Compound; Symmetry; Case; Functional; Remark; Substitutional energy [eV]
BaSe3; Pc; Sb substituting for Se (site 3 of 3), 1 in 24; DFT (PBEsol); doubtful; 0.78
MoNb3Ta; No. 2; vanadium at the Ta position, 1 in 6; optB88-vdW; doubtful: it includes the strain energy of another functional's geometry; 0.25
In2PdRh; No. 123; Sn_In defect, 1 in 16; HSE06 hybrid DFT; -; 0.39
GeSiC3; Cm; P substituting for C (site 6 of 6), 1 in 18; SCAN+rVV10; doubtful: it includes the strain energy of another functional's geometry; -0.70
CuAl2-type Ta2Ni; I4/mcm; As substituting for Ni, 1 in 8; r2SCAN meta-GGA; -; -1.07
HfPd3Ga2; P-3m1; Cu substituting for Pd (next to 7 Ga, 1 Hf and 6 Pd), 1 in 18; r2SCAN meta-GGA; -; 1.20
TlFe2S2; No. 139; Ni_Fe defect, 1 in 10; HSE06 hybrid DFT; -; -0.78
AlB2-type YB2; -; Sb_Y defect, 1 in 18; SevenNet-0 (machine-learned potential); -; 1.77